First-principles data

Calculations on the reaction Si3H8* → SiH3SiH2* + SiH3* on Si-terminated NiSi2(111) precovered with 5.2 CH2CHCH2 per nm² (1.15 nm² cell) with rev-vdW-DF2 (remark: this method missed its lab check on clean surfaces' barriers; the layer has a lower arrangement that the search missed; the surface itself rearranges; the search may have missed a lower arrangement of the layer; no saddle, and the path may rise further) yield an E_max(proposed path) − E(gas-phase reactant) of 2.42 eV.
With optB88-vdW//rev-vdW-DF2, we obtain for splitting of Mo(C6H6)2* into Mo(C6H6)* and C6H6* on the (321) face of molybdenum with preadsorbed oxygen at 10.8 × 10¹⁴ cm⁻² (surface cell area 1.67 nm²) (remark: the same calculation in rev-vdW-DF2 missed its lab check on clean surfaces' barriers; the barrier may be far too high, as the top wasn't joined to the reactant; no saddle, as the path falls straight to the products) an E_max(proposed path) − E(gas-phase reactant) of 0.56 eV.
Calculations on AlCl3* → AlCl2* + Cl* on Ta-precovered, Al-terminated Al3Ta(110) (17.9 Ta/nm²) (surface cell area 1.4 nm²) with RPBE//rev-vdW-DF2 (remark: no saddle, as the path falls straight to the products; a reactant or product has no intact minimum; further bonds break past the saddle) yield an E_max(proposed path) − E(gas-phase reactant) of -3.40 eV.
Calculations on H atom transfer from adsorbed SiH2I2 to the Si-terminated NbSi2(10-12) surface, leaving SiHI2* with rev-vdW-DF2 (remark: this method missed its lab check; the barrier may be far too high, as the top wasn't joined to the reactant; it probably has a faster way to split; no saddle, as the path falls straight to the products; further bonds break past the saddle) yield an E_max(proposed path) − E(gas-phase reactant) of -1.12 eV.
Calculations on SiH2I2* → SiH2I* + I* on Si-terminated C54-TiSi2(111) with 10.3 Cl/nm² preadsorbed (surface cell area 1.36 nm²) with r2SCAN+rVV10//rev-vdW-DF2 (remark: the same calculation in rev-vdW-DF2 missed its lab check on clean surfaces' barriers; the layer has a lower arrangement that the search missed; the barrier may be too high, as the path starts above the reactants' lowest state; the surface itself rearranges; counts from the reactant's rearranged layer; the top may be too high, as its layer is in a higher form than the reactant's; may include a further rebuilding of the surface; no saddle was found on the path) yield an E_max(proposed path) − E(gas-phase reactant) of 2.05 eV.
With rev-vdW-DF2, we obtain for the reaction Ru(C6H6)(chd)* → Ru(C6H6)* + chd* on Ru(10-15) precovered with 5.9 O per nm² (1.69 nm² cell, chd: 1,3-cyclohexadiene) (remark: this method missed its lab check on clean surfaces' barriers; the barrier may be far too high, as the path may not begin at the reactant's lowest pose; the layer rearranges into a higher form than its reference, and a lower one may exist; the search may have missed a lower arrangement of the layer; no saddle was found on the path) an E_max(proposed path) − E(gas-phase reactant) of -2.44 eV and a change in peak energy of the proposed reaction pathway from the clean surface, both referenced to the gas phase of 1.29 eV.
With RPBE//rev-vdW-DF2, we obtain for the reaction Ru(C6H6)(chd)* → Ru(C6H6)* + chd* on Al-terminated RuAl(100) precovered with 14.9 Al per nm² (1.61 nm² cell, chd: 1,3-cyclohexadiene) (remark: the barrier may be too high, as the path starts above the reactants' lowest state; the layer is metastable; no saddle, and the path may rise further) an E_max(proposed path) − E(gas-phase reactant) of 3.18 eV.
Calculations on the reaction HI* → H* + I* on Rh(111) precovered with 11.9 F per nm² (1.01 nm² cell) with optB88-vdW//rev-vdW-DF2 (remark: the same calculation in rev-vdW-DF2 missed its lab check on clean surfaces' barriers; any barrier to entering the layer is left out; no saddle, as the path falls straight to the products) yield an E_max(proposed path) − E(gas-phase reactant) of -0.46 eV.
With rev-vdW-DF2, we obtain for the reaction Cu(P(CH3)3)(acac)* → Cu(P(CH3)3)* + acac* on Al-terminated θ-CuAl2(001) precovered with 2.7 CH3CH(CH2)CH3 per nm² (1.83 nm² cell, acac: acetylacetonate) (remark: this method missed its lab check on clean surfaces' barriers; the layer rearranges into a higher form than its reference, and a lower one may exist; the search may have missed a lower arrangement of the layer; no saddle, as the path falls straight to the products) an E_max(proposed path) − E(gas-phase reactant) of -3.65 eV.
With r2SCAN+rVV10//rev-vdW-DF2, we obtain for the reaction IrCl(CO)3* → Ir(CO)3* + Cl* on Al/Ir-terminated IrAl(110) precovered with 5.9 Cl per nm² (1.02 nm² cell) (remark: the same calculation in rev-vdW-DF2 missed its lab check on clean surfaces' barriers; the layer rearranges into a higher form than its reference, and a lower one may exist; the barrier may be far too high, as the top wasn't joined to the reactant; no saddle, as the path falls straight to the products) an E_max(proposed path) − E(gas-phase reactant) of -1.83 eV.
Calculations on the reaction IrCl3* → IrCl2* + Cl* on Si-terminated IrSi(011) (axes b < a < c) precovered with 7.6 Si per nm² (1.57 nm² cell) with optB88-vdW//rev-vdW-DF2 (remark: the same calculation in rev-vdW-DF2 missed its lab check on clean surfaces' barriers; no saddle, as the path falls straight to the products) yield an E_max(proposed path) − E(gas-phase reactant) of -6.36 eV.
Calculations on HI* → H* + I*, RhAl(110), Al/Rh-terminated, 7.9 P·nm⁻² pre-adsorbed (surface cell area 1.01 nm²) with rev-vdW-DF2 (remark: this method missed its lab check on clean surfaces' barriers; the layer has a lower arrangement that the search missed; the search may have missed a lower arrangement of the layer; no saddle, as the path falls straight to the products; a reactant or product has no intact minimum) yield an E_max(proposed path) − E(gas-phase reactant) of -0.47 eV.